| Crystal | Space group | System | Functional | Remark | Result |
|---|---|---|---|---|---|
| Ba3SrO4 | Cmmm, #65 | Ba(Sr) defect, in the growth that favours it most | r2SCAN with HSE06 band edges | Its formation energy is below zero at every Fermi level, so either the crystal takes up this defect in bulk, or a competing phase that would limit it isn't listed | midgap formation energy -0.19 eV |
| orthoenstatite-type MgGeO3 | - | Sb(Ge) defect, site 8c at 0.04 0.73 0.65, in the growth that favours it most | r2SCAN with HSE06 band edges | - | midgap formation energy 1.27 eV |
| Ti2CrAu | P4/mmm, #123 | - | r²SCAN | - | Vzz(Au) -23.2 ×10²¹ V/m²; electric field gradient asymmetry η at the gold nucleus 0.00; size of the Au NMR quadrupolar coupling CQ 307 MHz; highest-frequency Au NQR line 153 MHz |
| LaHfAu2Ga2 | P-6m2, #187 | 197Au Mössbauer spectrum | r²SCAN | - | gold quadrupole splitting Δ 2.62 mm/s; Vzz(Au) 24.7 ×10²¹ V/m²; electric field gradient asymmetry η at the gold nucleus 0.00 |
| Ni67Mo19Cu14 glass | - | - | r²SCAN | a learned potential made the glass; the density missed its lab check | tensile modulus 125.335 GPa; mean coordination by solid-angle shells 12.275; mean bond length by solid-angle shells 2.539 Å |
| CaCu5-type YNi5 | - | - | r2SCAN+SOC | - | magneto-crystalline anisotropy energy density K_MCA 0.13 MJ/m³; magnetocrystalline anisotropy energy 0.013 meV per magnetic atom; μ₀H_a 1.2 T; dimensionless magnetic hardness (κ) 1.49; theoretical limit of the magnetic energy product (BH)_max 15 kJ/m³ |
| Pt3In2 | P63/mmc, #194 | - | r2SCAN+SOC | The undoped crystal's own electrons and holes change the coefficient by 10 μV/K or more up to 10²¹ per cm³ at 300 K, up to 10²¹ at 600 K and up to 10²¹ at 900 K, and the second set's often at heavier doping and lower temperature too. Those values, of which some even have their sign reversed, hang on the overlap, and on giving electrons and holes the same relaxation time | Seebeck tensor component Saa at 300 K without doping -4 μV/K; Seebeck tensor component Saa at 600 K without doping -8 μV/K |
| Rb2HgSnTe4 | I-42m, #121 | - | r2SCAN+rVV10 | - | u_rms of Te along c at 298 K 0.139 Å; Te RMS displacement ⊥ c at 298 K 0.132 Å |
| Ti3NbIr2 | Cmmm, #65 | - | r²SCAN | - | E_hull 3 meV per atom |
| In6SnBi | P4/mmm | - | r²SCAN | - | E_hull 86 meV per atom |
| BiGaTeO6 | P312, #149 | Ga(Te) defect, in the growth that favours it most | r2SCAN with HSE06 band edges | - | midgap formation energy 0.76 eV |
| Fe5IrPt2 | I4/mmm, #139 | - | r²SCAN | - | Vzz(Ir) 3.56 ×10²¹ V/m²; electric field gradient asymmetry η at the iridium nucleus 0.00; size of the Ir NMR quadrupolar coupling CQ 70.3 MHz; highest-frequency Ir NQR line 35.1 MHz; Vzz(Pt) 5.87 ×10²¹ V/m²; electric field gradient asymmetry η at the platinum nucleus 0.19 |
| amorphous Sb23Se58Te19 | - | - | r2SCAN with HSE06's shift | - | calculated optical band gap Eg from the Tauc plot 1.090 eV; refractive index at 1550 nm 3.390 |
| film of sulvanite-type Cu3TaTe4(100) on NaCl-type KH(100) | - | - | r2SCAN+rVV10 | - | interfacial work of separation 0.52 J m⁻²; interface dipole Δ 1.46 eV |
| YHfCo2Zn | Imm2, #44 | - | r2SCAN+SOC | - | magneto-crystalline anisotropy energy density K_MCA 0.62 MJ/m³; magnetocrystalline anisotropy energy 0.16 meV per magnetic atom |
| Nb3Co8Zn | R3m | - | r2SCAN+SOC | - | magneto-crystalline anisotropy energy density K_MCA 0.14 MJ/m³; magnetocrystalline anisotropy energy 0.017 meV per magnetic atom |